First-principles data

Crystal	Symmetry	System	Theory	Result	expt.
ThHf2O6	P2_1/c, monoclinic	-	r²SCAN, of the electrons alone, at long wavelengths	birefringence 0.090; RI 2.131	-
Na2TeO3	P21/c	-	r²SCAN+rVV10	net magnetic moment μ 0.00 μ_B/atom	-
Ta2Ir8Si	P4/mmm, tetragonal	(001) face	r2SCAN	work function 5.09 eV	-
NaNbO3	R3c	(02-21) surface	r2SCAN	E_surf 1.05 J/m2	-
Ca3WO6	P21/c	-	r²SCANh	computed lowest direct bandgap 4.73 eV; D_calc 5.20 g/cm³; formation energy ΔEcp relative to the most competing phases 8 meV per atom	-
Nb10S16F3	P3m1	-	r²SCAN+rVV10	G-modulus 49 GPa; E 121 GPa	-
Ba5Bi2Te2	R3, rhombohedral	-	r²SCAN+rVV10	bulk modulus B0 29 GPa	-
LiBaGa2AlN4	I4/m	-	r²SCAN+rVV10	net magnetic moment μ 0.00 μ_B/atom	-
Zn2GeS4	I-42m, tetragonal	-	G0W0 from r²SCAN (with r²SCAN's spin-orbit coupling added)	computed G0W0+SOC direct band gap 4.01 eV; computed Eg,dir − Eg (G0W0+SOC) 0.00 eV	-
B2C3N6	R-3c, rhombohedral	-	HSE06	V/N 21.1 Å^3/atom	-
RbV16S4	Cmmm	-	r2SCAN	heat of formation -0.47 eV per atom	-
AlPO4	Cmcm	-	r2SCAN	heat of formation -2.81 eV per atom	AlPO4 (phase not stated): formation enthalpy -1733.8 kJ/mol (single crystal, 298 K)